DFT results

Within PBEsol, titanium orthosilicate (TiSiO₄) [Pmmm, orthorhombic] ((001) biaxial strain, ε_∥ = -3%, ε_⊥ = 0) (remark: doubtful) is found to have a mean electronic relative permittivity of 5.730 and a long-wavelength refractive index (mean over directions) of 2.394.
Within PBEsol, Ag₂CuFr₃P₂ [C2/m, monoclinic] (remark: doubtful) is found to have a mean electronic relative permittivity of 7.657 and a long-wavelength refractive index (mean over directions) of 2.767.
Within PBEsol, InGaAlN3 [P3m1] (remark: doubtful) is found to have a mean electronic relative permittivity of 6.799 and a long-wavelength refractive index (mean over directions) of 2.607.
Within GAM, ZnCd₂MgTe₄ [P4̄2m, tetragonal] (remark: doubtful) is found to have a mean electronic relative permittivity of 7.971 and a long-wavelength refractive index (mean over directions) of 2.823.
Within PBEsol, AlCoNbLi [F4̄3m, cubic] (remark: doubtful) is found to have a mean electronic relative permittivity of 28.24 and a long-wavelength refractive index (mean over directions) of 5.314.
Within PBEsol, CaNa₂SiSe₄ [I4̄2m, tetragonal] is found to have a mean electronic relative permittivity of 5.158, a long-wavelength refractive index (mean over directions) of 2.271 and a birefringence (extraordinary less ordinary index) of 0.072.
Within HLE16, Al₄Si₂SeS [Aem2, orthorhombic] (remark: doubtful) is found to have a mean electronic relative permittivity of 8.164 and a long-wavelength refractive index (mean over directions) of 2.857.
RbO₄Cl [P4₂/nmc, tetragonal] (lattice fixed to that of CsO₄Cl) was studied in PBEsol, where its mean electronic relative permittivity equals 2.046, its long-wavelength refractive index (mean over directions) equals 1.430 and its birefringence (extraordinary less ordinary index) equals -0.002. In experiments on unstrained RbO4Cl (orthorhombic), the refractive index is 1.4701 (at 589 nm, single value).
Within r2SCAN+D3(BJ)-ATM, NbTaK₂O₆ [Cm, monoclinic] (uniaxial ε_[001] = +2%, ε_⊥ = 0) is found to have a mean electronic relative permittivity of 4.751 and a long-wavelength refractive index (mean over directions) of 2.180. When KTa0.5Nb0.5O3 (alloy) is measured, the refractive index is 2.275 (film, at 488 nm).
Within AK13, CaHgPH [P63mc] is found to have a mean electronic relative permittivity of 8.569 and a long-wavelength refractive index (mean over directions) of 2.927.
Within N12, Pd₂TiZrSi₂ [P4̄m2, tetragonal] (remark: doubtful) is found to have a mean electronic relative permittivity of 20.73 and a long-wavelength refractive index (mean over directions) of 4.553.
Within EV93, Zn₃STe₂ [Imm2, orthorhombic] is found to have a mean electronic relative permittivity of 7.111 and a long-wavelength refractive index (mean over directions) of 2.667.